Calculated properties

r2SCAN+rVV10 predicts that one H atom on free-standing graphene with a four-atom hole (one C and its three neighbours) (position: landing site) has an absolute height relative to the sheet midplane of 1.26 Å, a q_Bader(H) of 0.11 e, a magnetic moment in the PAW sphere of H of 0.00 μ_B, a distance from the guest H to the nearest C atom in the sheet of 1.10 Å, a maximum displacement magnitude u_max among sheet atoms of 0.31 Å and a net spin magnetisation of 0.00 μ_B.

r2SCAN+rVV10 predicts that Hf adatom on a free-standing 1T-TiS₂ monolayer with a nearest-neighbour S divacancy across the layer, one vacancy in the top and one in the bottom face (where the atom settles on the sheet) (remark: this method missed its lab check) has a d_⊥ from the sheet mid-plane of 2.10 Å.

r2SCAN+rVV10 predicts that one Cl atom on free-standing graphene with a divacancy whose 4 rim atoms each carry one H (at the transition state for passing through) has an absolute height relative to the sheet midplane of 0.28 Å, a q_Bader(Cl) of -0.17 e, a magnetic moment in the PAW sphere of Cl of 0.04 μ_B, a distance from the guest Cl to the nearest C atom in the sheet of 1.76 Å, a maximum displacement magnitude u_max among sheet atoms of 1.22 Å and a sheet distortion energy ΔE_dist of 3.60 eV.

r2SCAN+rVV10 gives one Sr atom on a free-standing 1H-MoS₂ monolayer with an S tetravacancy, two adjacent sites vacant in both the top and bottom faces (at its most stable site) (remark: a lower state that displaces an atom of the sheet isn't counted) a d_⊥ from the sheet mid-plane of 2.92 Å, a q_Bader(Sr) of 1.55 e, a μ_Sr (Hirshfeld) of 0.00 μ_B, a M_tot of 0.0 μ_B, a nearest-neighbor Sr–S distance of 2.83 Å and a nearest-neighbor Sr–Mo distance of 3.27 Å.

r2SCAN+rVV10 predicts that one Cd atom on a free-standing 1H-WSe₂ monolayer with an Se tetravacancy, two adjacent sites vacant in both the top and bottom faces (at the saddle point for penetration through the sheet) has a d_⊥ from the sheet mid-plane of 3.77 Å, a q_Bader(Cd) of 0.06 e, a μ_Cd (Hirshfeld) of 0.00 μ_B, a M_tot of 0.0 μ_B, a nearest-neighbor Cd–Se distance of 3.60 Å and a nearest-neighbor Cd–W distance of 4.05 Å.

r2SCAN+rVV10 predicts that one V atom on free-standing graphene with a six-atom hole (one ring) whose 6 rim atoms each carry one F (at its deepest site) (remark: a lower state that displaces an atom of the sheet isn't counted) has a d_⊥ from the sheet mid-plane of 0.01 Å, a q_Bader(V) of 1.60 e and a nearest-neighbor V–F distance of 2.01 Å.

r2SCAN+rVV10 predicts that one Zr atom on free-standing graphene with a divacancy rebuilt as three pentagons and three heptagons (at the transition state for passing through) has a d_⊥ from the sheet mid-plane of 0.46 Å, a q_Bader(Zr) of 1.99 e, a μ_Zr (Hirshfeld) of 0.02 μ_B, a M_tot of 0.0 μ_B, a nearest-neighbor Zr–C distance of 1.99 Å and an E_def(sheet) of 9.73 eV.

r2SCAN+rVV10 gives one P atom on suspended monolayer hexagonal BN with a tetravacancy of one N and its three bonded neighbours (position: landing site) (remark: bonds of the sheet break open) an absolute height relative to the sheet midplane of 0.04 Å, a q_Bader(P) of 1.97 e, a magnetic moment in the PAW sphere of P of 0.01 μ_B, a distance from the guest P to the nearest N atom in the sheet of 1.61 Å, a maximum displacement magnitude u_max among sheet atoms of 0.52 Å and a net spin magnetisation of 1 μ_B.

r2SCAN+rVV10 predicts that Sc adatom on a free-standing 1T-PtSe₂ monolayer with a nearest-neighbour Se divacancy across the layer, one vacancy in the top and one in the bottom face (at the saddle point for penetration through the sheet) has a d_⊥ from the sheet mid-plane of 1.39 Å, a q_Bader(Sc) of 1.64 e, a μ_Sc (Hirshfeld) of 0.04 μ_B, a M_tot of 1 μ_B, a nearest-neighbor Sc–Pt distance of 2.46 Å and an E_def(sheet) of 1.15 eV.

r2SCAN+rVV10 predicts that one fluorine atom on suspended defect-free monolayer 1H-MoS₂ (position: landing site) has an absolute height relative to the sheet midplane of 3.22 Å, a q_Bader(F) of -0.54 e, a magnetic moment in the PAW sphere of F of 0.25 μ_B, a distance from the guest F to the nearest S atom in the sheet of 1.82 Å, a maximum displacement magnitude u_max among sheet atoms of 0.03 Å and a net spin magnetisation of 1 μ_B.

r2SCAN+rVV10 gives one H atom on free-standing monolayer h-BN with a single B vacancy (at the transition state for passing through) (remark: the top is no saddle, but the path's highest minimum) an absolute height relative to the sheet midplane of 0.36 Å, a q_Bader(H) of 0.49 e, a magnetic moment in the PAW sphere of H of 0.00 μ_B, a distance from the guest H to the nearest N atom in the sheet of 1.01 Å, a maximum displacement magnitude u_max among sheet atoms of 0.71 Å and a sheet distortion energy ΔE_dist of 0.15 eV.